Calculated properties

Compound; Symmetry; Case; Functional; Remark; Result
monoclinic zirconium dioxide; P2₁/c; aluminum-for-zirconium substitution (Al_Zr), charge 0, spin 1/2, about C1 symmetry, nucleus: Zr with 7 O at 2.03 to 2.34 Å, 2.34 Å from the atom with the most spin; PBEsol on HSE06 geometries; a lower, rearranged state exists; "CQ(⁹¹Zr) -29.0 MHz; integrated spin magnetization in the atom's Voronoi volume -0.010 electrons"
180-degree domain wall lying in (010) in ferroelectric Pca21 HfO₂; -; tetragonal mode not reversed, polar layers shifted ½ cell, strain ⊥ P: 0% along a, +1.5% along b; LDA on r2SCAN+rVV10 geometries; not checked against measurements; "domain wall energy 375 mJ/m²; barrier for rigid one-step wall motion, O staying in its cation tetrahedron 110.3 mJ/m²"
the reaction ZnCl2* → ZnCl* + Cl* on Rh(111) precovered with 11.9 Zn per nm²; -; 1.01 nm² cell; RPBE//rev-vdW-DF2; "the surface itself rearranges; an adsorbed state may be short-lived"; intrinsic activation energy of the surface step, from the adsorbed reactant 0.00 eV
Si DB with three O nearest neighbours near the Si(001)/SiO₂ interface (model #4); -; 3.8 Å into the amorphous SiO₂ from interface 1, EF at the VBM of Si, vs. H₂ molecules; DFT-r2SCAN; "one site in one model; not checked against measurements"; "formation energy of the defect in charge state +1 relative to the same site passivated by hydrogen 1.09 eV; formation energy of the defect in charge state 0 relative to the same site passivated by hydrogen 1.94 eV"
α-cristobalite SiO₂(101) at a coverage of 4.9 OCH₃ nm⁻²; -; "band of the O-C stretch of CH3 bonded to O (mixed with the Si-O stretch of O bonded to C and Si; skeletal bend at Si bonded to four O; 8 modes per cell), 1.6 nm² supercell"; r2SCAN+rVV10; such values missed their lab check in r2SCAN+rVV10; "minimum harmonic wavenumber among the band's modes 1107 cm-1; ω_harm (highest mode of the band) 1139 cm-1; ν̃_harm (E ⊥ surface) 1139 cm-1; harmonic frequency for in-plane polarization 1131 cm-1"
amorphous Si3N4 with 4.3 NH2 and 4.3 NH per nm²; -; "(1-ethyl-1,4-cyclohexadiene)(ethylbenzene)ruthenium adsorbed on a full inhibitor layer of acetylacetone (enol) (bound by Hacac + NH2* → C5H7O2* + NH3; 3.4 per nm²), 1.16 nm² cell"; transition-state theory on r2SCAN+rVV10; "not checked against measurements; crowded by its periodic images; one patch of a glass that a learned potential made; the slab has a lower form; with estimated vibrations"; "molecular desorption activation energy from the local Arrhenius slope at 250 °C 0.78 eV; log10 A (s⁻¹), molecular desorption, 250 °C 19.1; log10(k_des/s⁻¹) for molecular desorption at 150 °C 9.8; log10(k_des/s⁻¹) for molecular desorption at 250 °C 11.6; log10(k_des/s⁻¹) for molecular desorption at 350 °C 12.7"
the aqueous equilibrium C2H4N4 ⇌ C2H3N4⁻ + H⁺; -; ligand, in any protonation state: 3-amino-1,2,4-triazole; PBE0-D3(BJ)/SMD//B3LYP-D4 with no outer waters and a literature proton hydration energy; "the same calculation in ωB97M-V/SMD missed its lab check; the method's mean absolute error on like measurements is 3.8 log units"; −log₁₀ Ka (T = 25 °C) 17.8
the reaction MoH2Cp2* + O* → MoH2(cyclo[CCHCHCHCH])(Cp)* + OH* on Mo(110) precovered with 6.8 O per nm²; -; 1.75 nm² cell; rev-vdW-DF2; this method missed its lab check on clean surfaces' barriers; change in apparent activation energy relative to the clean surface, both measured from the gas phase 1.04 eV
the reaction Al(CH3CH(CH2)CH3)3Cl* → Al(CH3CH(CH2)CH3)2Cl* + CH3CH(CH2)CH3* on Al/Ir-terminated IrAl(110); -; -; rev-vdW-DF2; "this method missed its lab check; a bond is so stretched that an adsorbate may be little more than its pieces; the path may not begin at the reactant's pose; DFT didn't follow the whole path"; intrinsic activation energy of the surface step, from the adsorbed reactant 0.16 eV
Rh2Si-terminated MnP-type RhSi(101) / 7.7 O atoms per nm² / Rh2Si-terminated MnP-type RhSi(101) junction; -; listed bottom first, close-packed rows parallel across the junction, the two leads twinned; DFT-PBEsol; "the same calculation in r2SCAN missed its lab check; an idealized interface; the parted faces rebuild; a lower structure may exist"; lowest work of separation over all cuts 2.30 J/m^2
B2 PdLi; -; relaxed using the r2SCAN functional; r2SCAN + Boltzmann transport with a constant mean free path; this method missed its lab check; ordinary Hall effect (OHE) coefficient at 295 K (weak field, negative for electrons) -0.895 ×10⁻¹⁰ m³/C
the reaction SiICH3* → CH3* + SiI* on Si-terminated Mo3Si(110); -; -; optB88-vdW//rev-vdW-DF2; not checked against measurements; reaction energy E_rxn, non-interacting separate adsorbates 0.39 eV
Ni in place of one Al atom 2.3 Å below the Al-terminated θ-CuAl2(001) surface; -; -; r2SCAN+rVV10 on rescaled rev-vdW-DF2 geometries; the same calculation in rev-vdW-DF2 missed its lab check on pure metals; "energy of substituting an atom from ferromagnetic solid nickel for aluminum, with the removed atom going to solid aluminum -0.08 eV; E_seg (vs. equivalent site 4.7 Å deep, negative when this site is preferred) -0.10 eV"
wurtzite ZnO; P63mc; Ag on Zn's site; DFT-HSE06; -; "most positive stable charge 1 e; minimum stable charge state -1 e"
amorphous phase of InGaZnO₄ (270 K/ps quench); -; O atom (of those within 4 Å) whose 1s level changes most at an O vacancy holding one H (charge +1); r2SCAN ΔSCF; "not checked against measurements; a learned potential made the glass; without the cell's charged background, about 0.2 eV higher per unit of positive charge; some sites include a lasting rearrangement of the glass"; "mean O 1s core-level binding-energy shift over 24 sites (relative to the O mean in the defect-free film) 0.13 eV; shift in O 1s core-electron binding energy (ΔCEBE) from the O average of the film without defects, minimum of 24 sites -0.71 eV; ΔBE(O 1s) relative to the O mean in the defect-free film (max of 24 sites) 0.75 eV; average O 1s BE shift for the 3 sites with 1 Ga and 2 Zn nearest neighbors (vs. the O mean in the defect-free film) -0.28 eV; average O 1s BE shift for the 3 sites with 2 In and 1 Ga nearest neighbors (vs. the O mean in the defect-free film) 0.34 eV; O 1s BE shift vs. the defect-free film's O mean (average of the 3 sites with 2 In, 1 Ga, and 1 Zn nearest neighbors) 0.27 eV"
amorphous ternary oxide containing gallium and zinc in a mole ratio of 1 to 5; -; "O atom (bonded to 4 Zn; 2.63 Å from the defect) at an O vacancy holding one H (charge -1; as H on metal; the missing O was bonded to 4 Zn; nearest metals Zn at 1.8 Å, Zn at 1.8 Å, Zn at 2.2 Å, Zn at 2.7 Å and Zn at 3.3 Å)"; DFT-r2SCAN; "not checked against measurements; a learned potential made the glass; metals trap two of the electrons, and in HSE06 such forms are almost never as stable as charge +1; without the cell's charged background, about 0.2 eV higher per unit of positive charge; with the core hole its sign may differ"; "O 1s XPS binding energy shift (initial-state approximation) referenced to the mean of all O sites in the defect-free film 0.53 eV; defect-induced initial-state shift in the O 1s binding energy of the same atom 0.34 eV"
thermal atomic layer deposition of ruthenium on Ru(0001) with Ru(C₆H₆)(CHD) as precursor and HCHO as co-reactant; -; doses: 10 Pa for 2 s then 100 Pa for 10 s, with 5 s purges, chd: 1,3-cyclohexadiene; a mean-field microkinetic model on RPBE//rev-vdW-DF2 (worse than guessing on published processes); "this model missed its lab check; the model has no sink for the precursor's carbon, so any that stays limits growth; no growth of Ru; that may be false, as this functional puts deposition too far uphill"; net growth per cycle (GPC) of Ru at 200 °C 0.00 atoms/nm²
amorphous In-Ga-Zn oxide (In:Ga:Zn = 1:1:4); -; "Zn atom (with a share of the trapped electrons; neighbours O at 1.91, 1.92, 1.97 and 2.17 Å; nearest metal Zn at 2.74 Å; 2.82 Å from the defect) at an O vacancy (charge 0; the missing O was bonded to 4 Zn; nearest metals Zn at 1.5 Å, Zn at 1.8 Å, Zn at 1.9 Å, Zn at 2.8 Å and Zn at 3.3 Å)"; HSE06 on r2SCAN geometries; "such values missed their lab check; a learned potential made the glass"; "zinc-67 quadrupolar coupling C_Q 31.8 MHz; EFG asymmetry parameter η 0.76"
gas-phase fragmentation of the MoO₂Cl⁻ anion to Cl⁻ and neutral MoO₂; -; -; ωB97M-V//ωB97X-D3(BJ); "not checked against measurements; a ground state's spin is unsure"; ΔE of dissociation at 0 K 3.52 eV
TiCl₂ adsorbate on the silicon-terminated (111) face of C54-structured TiSi₂ already covered by 13.2 additional silicon atoms per square nanometer; -; 1.36 nm² surface supercell; RPBE//rev-vdW-DF2; "the same calculation in rev-vdW-DF2 missed its lab check on clean surfaces; the search may have missed a lower arrangement of the layer"; formation energy referenced to solid Ti and gas-phase HCl and H₂ -3.22 eV
Zn diffusion in the fcc Cu matrix, away from grain boundaries; -; -; RPBE; the same calculation in r2SCAN missed its lab check; "ΔE_sub of Zn relative to the most stable Zn state there 0.00 eV; energy of the Zn_Cu–V_Cu pair relative to the most stable Zn state there 0.94 eV"
Pd₂SrAs₂; I4/mmm; relaxed using the r2SCAN functional; DFT-PBEsol; -; "ballistic conductance per unit area across the (001) plane 0.612 ×10¹⁵ S/m²; ballistic conductance per unit area across the (100) plane 0.452 ×10¹⁵ S/m²; ballistic conductance per unit area across the (110) plane 0.450 ×10¹⁵ S/m²; ballistic conductance per unit area across the (101) plane 0.474 ×10¹⁵ S/m²; ballistic conductance per unit area across the (111) plane 0.465 ×10¹⁵ S/m²"
Al₂NiLu; Cmcm; at the r2SCAN equilibrium geometry, lattice constants ordered a < c < b; r2SCAN + Boltzmann transport with a constant mean free path; "this method missed its lab check; a component's sign depends on the scattering that is assumed; so anisotropic that a polycrystal's value can lie far from the mean"; "ordinary low-field Hall coefficient RH for B ∥ a at 295 K (negative for electrons) 1.50 ×10⁻¹⁰ m³/C; normal Hall coefficient at 295 K (low field along b, negative for n-type conduction) 4.33 ×10⁻¹⁰ m³/C; low-field ordinary Hall coefficient RH at 295 K for B ∥ c 2.51 ×10⁻¹⁰ m³/C; directional mean of the ordinary Hall coefficient for ωcτ ≪ 1 at 295 K (RH < 0 for electrons) 2.78 ×10⁻¹⁰ m³/C"
(110)-oriented silicon in which every top surface atom carries one H atom; -; etch step (*Si)(*SiH)2SiF + HF(g) → (*SiH)2SiF2 + *SiH (HF breaking the Si-Si back bond), 1.25 nm² supercell; r2SCAN+rVV10; -; "change in the slab's outward dipole per simulation cell on going from the unreacted surface to the saddle point -0.09 e Å; partial atomic charge (Hirshfeld) of the reacting F in the transition structure -0.06 e; partial atomic charge (Hirshfeld) of the reacting H in the transition structure 0.10 e; change in outward dipole moment per cell from the initial surface to the adsorbed products -0.15 e Å"
Pt (platinum); Fm3̄m; -; r2SCAN on rescaled PBEsol geometries; -; Fermi-level density of states D(EF) of the bulk crystal 1.97 states/(eV atom)
the reaction HCl* → Cl* + H* on Co/Si-terminated CoSi(100) precovered with 8.5 Cl per nm²; -; 1.17 nm² cell; optB88-vdW//rev-vdW-DF2; "not checked against measurements; the surface itself rearranges; the layer rearranges into a higher form than its reference, and a lower one may exist"; reaction energy E_rxn, non-interacting separate adsorbates 0.49 eV
ZnTe (zinc telluride); -; boron-for-tellurium substitution (B_Te), under the most favourable growth conditions for the dopant, Δμ_B = 0 eV and Δμ_Te = -1.07 eV relative to the elemental phases; r2SCAN+rVV10 with HSE06 band edges; "an unsure finite-size correction; not checked against measurements"; ΔEf(q = -3) with the Fermi energy at the VBM 7.63 eV
gas-phase ion-pair formation e⁻ + TaPhF4 → TaPhF3⁺ + F⁻ + e⁻; -; -; r2SCAN-D4//ωB97X-D3(BJ); not checked against measurements; 0 K thermochemical limit for the reaction 9.34 eV
amorphous ternary oxide containing indium and zinc in a mole ratio of 1 to 1; -; "Zn atom (bonded to 4 O; 3.99 Å from the defect) at interstitial H (charge -1; as a hydroxyl; nearest metals Zn at 2.4 Å, Zn at 2.6 Å, Zn at 2.7 Å, Zn at 2.7 Å and Zn at 2.9 Å)"; HSE06 on r2SCAN geometries; "such values missed their lab check; a learned potential made the glass; it may ionize in a larger cell; metals trap two of the electrons, and in HSE06 such forms are almost never as stable as charge +1; includes a lasting rearrangement of the glass"; zinc-67 quadrupolar coupling C_Q 14.9 MHz
amorphous In-Ga-Zn-O (In:Ga:Zn = 1:4:1); -; "O atom (bonded to 3 Ga; 3.17 Å from the defect) at an O vacancy (charge +2; the missing O was bonded to 1 In and 2 Ga; nearest metals In at 2.2 Å, Ga at 2.7 Å, Ga at 2.8 Å, In at 3.3 Å and Ga at 3.5 Å)"; DFT-r2SCAN; "not checked against measurements; a learned potential made the glass; without the cell's charged background, about 0.2 eV higher per unit of positive charge; with the core hole its sign may differ"; "O 1s XPS binding energy shift (initial-state approximation) referenced to the mean of all O sites in the defect-free film 0.18 eV; defect-induced initial-state shift in the O 1s binding energy of the same atom 0.07 eV"
amorphous In-Ga-Zn oxide (In:Ga:Zn = 4:1:1); -; "Ga atom (bonded to 5 O; 3.02 Å from the defect) at an O vacancy holding one H (charge -1; as H on metal; the missing O was bonded to 3 In and 1 Ga; nearest metals In at 1.6 Å, In at 1.7 Å, In at 2.5 Å, In at 3.3 Å and In at 3.4 Å)"; LAK on r2SCAN geometries; "such values missed their lab check; a learned potential made the glass; it may ionize in a larger cell; metals trap two of the electrons, and in HSE06 such forms are almost never as stable as charge +1; the sign means little, as η is near 1"; NQCC C_Q for Ga-71 5.9 MHz
gas-phase electron-impact dissociative ionization TeHF + e⁻ → F⁺ + TeH + 2e⁻; -; -; PBE0-D3(BJ)//ωB97X-D3(BJ); not checked against measurements; 0 K thermochemical limit for the reaction 20.71 eV